DFT results

HISS gives O_i in a-InGaZnO4 (at a site where it rests at charge 0 as a peroxide ion, with O bonded to Ga at 1.91 Å, In at 2.63 Å, and O bonded to In at 2.17 Å, In at 2.24 Å, Fermi level at the conduction band minimum, against ½O2) (remark: a learned potential made the glass; not checked against measurements, and a related check on crystals missed; one site in one model; includes a lasting rearrangement of the glass) a formation energy of the defect in the -2 charge state of -2.31 eV.
optB88-vdW//rev-vdW-DF2 gives adsorbed COH on Ru(10-15) (remark: the same calculation in rev-vdW-DF2 missed its lab check) a formation energy referenced to gas-phase CH4, H2O and H2 of 1.03 eV.
r2SCAN+rVV10//rev-vdW-DF2 gives CHOH adsorbed on Mo(110) precovered with 2.7 CH2CHCH2 per nm² (1.12 nm² cell) (remark: the same calculation in rev-vdW-DF2 missed its lab check on clean surfaces; an adsorbed state may be short-lived) a formation energy referenced to gas-phase CH4, H2O and H2 of 1.18 eV and an adsorption energy relative to that on the clean surface (positive = destabilized) of 0.15 eV.
HSE06 predicts that O_i defect in amorphous In-Ga-Zn oxide, cation ratio In:Ga:Zn = 3:1:1 (at a site where it rests at charge 0 as a peroxide ion, with O bonded to In at 2.19 Å, In at 2.25 Å, and O bonded to Zn at 2.05 Å, In at 2.23 Å, Fermi level at the conduction band minimum, against ½O2) (remark: a learned potential made the glass; not checked against measurements, and a related check on crystals missed; one site in one model; includes a lasting rearrangement of the glass) has a formation energy of the defect in the -2 charge state of -0.35 eV.
r2SCAN+rVV10//rev-vdW-DF2 gives adsorbed RhCl(PF3) on Rh(211) (remark: the same calculation in rev-vdW-DF2 missed its lab check; some starts fell apart, so it may be short-lived; the slab's lower magnetic state isn't used) an energy of formation from Rh(s), HCl(g), HF(g), PH3(g) and H2(g) of -4.79 eV.
HSE06 predicts that O interstitial in amorphous In-Ga-O (In:Ga = 1:2) (at a site where it rests at charge 0 as a peroxide ion, with O bonded to Ga at 1.91 Å, Ga at 1.94 Å, and O bonded to Ga at 1.99 Å, Ga at 2.03 Å, Fermi level at the conduction band minimum, against ½O2) (remark: a learned potential made the glass; not checked against measurements, and a related check on crystals missed; one site in one model) has a formation energy of the defect in the 0 charge state of 1.06 eV and a formation energy of the defect in the -2 charge state of -0.94 eV.
RPBE on r2SCAN geometries gives Ta monovacancy in a-Ta50N32O18 (mean over sites) (remark: not checked against measurements; a learned potential made the glass; sites were chosen for an easy hop of the host's atom) a formation energy referenced to bulk Ta of 0.20 eV.
HSE06 predicts that V_O near the a-Al2O3/a-InGaZnO4 interface (2.5 Å into the amorphous InGaZnO4 from interface 2, at a site bonded to 1 Ga + 2 In + 1 Zn, Fermi level at the VBM of amorphous InGaZnO4, against O2 molecules) (remark: one site in one model; a nearby site is lower; a lower state of another sort isn't counted; a lower structure may be missing; not checked against measurements) has a formation energy, charge state +2 of -0.98 eV.